DFT results

Compound, Case, Method, Remark, ¹⁷O NMR quadrupolar coupling parameter C_Q [MHz], Electric-field-gradient (EFG) asymmetry η
non-crystalline Ga-Zn oxide of metal composition Ga:Zn = 5:1, "O atom (bonded to 2 Ga and 1 Zn; 3.06 Å from the defect) at an O vacancy (charge +2; the missing O was bonded to 2 Ga and 1 Zn; nearest metals Ga at 2.1 Å, Ga at 2.5 Å, Zn at 2.6 Å, Ga at 2.9 Å and Ga at 3.3 Å)", DFT (r2SCAN), such values missed their lab check; a learned potential made the glass; includes a lasting rearrangement of the glass, 6.35, 0.40